DFT results

According to DD-PBE0 on HSE06 geometries, the Be–Al complex (Be_Si–Al_Si) in 4H-silicon carbide (4H polytype, charge 0, spin 1/2, on the hexagonal site of Si and the quasi-cubic site of Si, about Cs symmetry, nucleus: Si with 4 C at 1.87 to 1.91 Å, 1.87 Å from the atom with the most spin, mean of 2 alike) (remark: the ground state is unsure; may be spin-contaminated; the isotropic part lacks core polarization) has a Fermi-contact hyperfine coupling a for silicon-29 of 17.4 MHz and an anisotropic ²⁹Si hyperfine constant b (A∥ = a + 2b) of -0.69 MHz.
According to HSE06, the Ga–Au complex (Ga_Si–Au_Si) in silicon (charge +1, spin 1/2, about Cs symmetry, nucleus: Si with 3 Si at 2.33 to 2.37 Å and 1 Au at 2.44 Å, 4.09 Å from the atom with the most spin, mean of 2 alike) (remark: rough, as it's sensitive to the k-mesh; the isotropic part lacks core polarization) has a Fermi-contact hyperfine coupling a for silicon-29 of -16.1 MHz and an anisotropic ²⁹Si hyperfine constant b (A∥ = a + 2b) of -9.45 MHz.